Computed values

According to DFT-r2SCAN, MgCd<sub>3</sub>S<sub>2</sub>Se<sub>2</sub> (R3m) has a calculated E<sub>g</sub>^dir of 1.433 eV.
According to DFT-HSE06, Li<sub>2</sub>CaMgBr<sub>4</sub>Cl<sub>2</sub> (P1) (uniaxial [010] strain of +2%, laterally clamped) has a calculated E<sub>g</sub>^dir of 5.743 eV.
At the DFT-HSE06 level, Bi<sub>2</sub>GeO<sub>5</sub> (Cmc2<sub>1</sub>) (+0.75% biaxial strain parallel to (100)) shows a calculated E<sub>g</sub>^dir of 3.793 eV. Experimentally, Bi2GeO5 (orthorhombic, Cmc21) has an optical gap of 3.35 eV (powder, nanostructure, from absorption edge near 370 nm, nanosheet microflowers, UV-vis diffuse reflectance).
According to rVV10, ZnSb<sub>2</sub>Se (R3m) (remark: doubtful: the gap is so narrow that the bands may be crossed or inverted) has a calculated E<sub>g</sub>^dir of 0.231 eV.
According to vdW-DF, LiScPtSn (F-43m) has a calculated E<sub>g</sub>^dir of 1.382 eV.
According to ωB97X, AgPN<sub>2</sub> (I-42d) (pressurized to 8 GPa) has a calculated E<sub>g</sub>^dir of 9.559 eV.
At the HSE12s level, Pb2SnS3 (Immm) (+1% biaxial strain in the (010) plane) shows a calculated E<sub>g</sub>^dir of 0.339 eV, a strain energy of 2.381 meV atom⁻¹ and a mean in-plane normal stress in the tension-positive convention of 1.435 GPa.
According to r2SCAN+SOC, Ca2H2O2ClBr (P3m1) (on the lattice of Pb2H2O2ClBr) has a calculated E<sub>g</sub>^dir of 4.598 eV.
According to rev-vdW-DF2, SrCa<sub>5</sub>P<sub>3</sub>At<sub>3</sub> (Cm) (pressurized to 3 GPa) has a calculated E<sub>g</sub>^dir of 1.780 eV.
At the DFT-PBEsol level, Cd<sub>2</sub>TiSe<sub>2</sub>S<sub>2</sub> (Fmm2) (fixed Cd<sub>2</sub>SnSe<sub>2</sub>S<sub>2</sub> cell) shows a calculated E<sub>g</sub>^dir of 1.498 eV.
According to DFT-r2SCAN, Mg<sub>7</sub>S<sub>3</sub>SeTe<sub>3</sub> (R3m) has a calculated E<sub>g</sub>^dir of 1.944 eV.
According to AM05, NaTl<sub>2</sub>NbSe<sub>4</sub> (I-42m) has a calculated E<sub>g</sub>^dir of 1.726 eV.